Simulation summary

At the r2SCAN+rVV10 level, a film of Ir(111) on rhombohedral trifluoride-structured AlF3(01−12) shows a spacing of 2.29 Å.

At the r2SCAN+rVV10 level, a film of Cr(110) on rhombohedral trifluoride-structured AlF3(11−20) shows a spacing of 1.74 Å.

According to r2SCAN+rVV10, Zr(0001) on BiOCl(001) (matlockite structure) has a spacing of 1.77 Å.

According to r2SCAN+rVV10, a film of Ag(001) on HfO2(001) (baddeleyite type) has a spacing of 2.03 Å.

According to r2SCAN+rVV10, a film of Ir(111) on Ta-terminated ε-Fe2N-structured Ta2N(0001) has a spacing of 2.14 Å.

According to r2SCAN+rVV10, Mg(0001) on TiO2(101) (rutile structure) has a spacing of 1.20 Å.

According to r2SCAN+rVV10, a film of Ni(111) on spinel-structured ZnAl2O4(001) has a spacing of 1.58 Å.

At the r2SCAN+rVV10 level, a film of Ce(111) on Sr-terminated orthorhombic perovskite-structured SrZrO3(010) shows a spacing of 2.80 Å.

At the r2SCAN+rVV10 level, a film of Ag(111) on scheelite-structured BaWO4(001) shows a spacing of 2.55 Å.

According to r2SCAN+rVV10, a film of Al(111) on SiC(10−10) (4H type) has a spacing of 1.76 Å.

According to r2SCAN+rVV10, a film of Ni(111) on X1 oxyorthosilicate-structured La2SiO5(−101) has a spacing of 1.65 Å.

According to r2SCAN+rVV10, Re(0001) on V2O5(001) (shcherbinaite structure) (remark: the interface didn't stay intact) has a spacing of 1.31 Å.

At the r2SCAN+rVV10 level, a film of TiAl(101) on Ca-terminated orthorhombic perovskite-structured CaTiO3(010) shows a spacing of 2.30 Å.

At the r2SCAN+rVV10 level, a film of Mo(110) on Pd-terminated delafossite-structured PdCoO2(0001) shows a spacing of 2.20 Å.

At the r2SCAN+rVV10 level, a film of K(110) on HfO2(−111) (baddeleyite type) shows a spacing of 1.92 Å.

According to r2SCAN+rVV10, Cu(111) on KCl(110) (rock salt structure) has a spacing of 2.69 Å.

According to r2SCAN+rVV10, a film of Ir(001) on monoclinic tungsten trioxide-structured WO3(010) has a spacing of 2.02 Å.

At the r2SCAN+rVV10 level, Cu(001) on BaO(001) (rock salt structure) shows a spacing of 2.46 Å.

According to r2SCAN+rVV10, Ni(001) on LaAlO3(11−20) (rhombohedral perovskite structure) has a spacing of 1.61 Å.

At the r2SCAN+rVV10 level, a film of Cu(001) on Al2O3(11−20) (corundum type) shows a spacing of 1.72 Å.

At the r2SCAN+rVV10 level, a film of Bi(0001) on wolframite-structured ZnWO4(010) shows a spacing of 2.67 Å.

According to r2SCAN+rVV10, a film of Au(001) on spinel-structured MgGa2O4(001) has a spacing of 2.58 Å.

At the r2SCAN+rVV10 level, a film of Co(0001) on orthorhombic perovskite-structured CaTiO3(100) shows a spacing of 1.46 Å.

At the r2SCAN+rVV10 level, a film of CuPd(110) on SiC(10−10) (4H type) shows a spacing of 1.62 Å.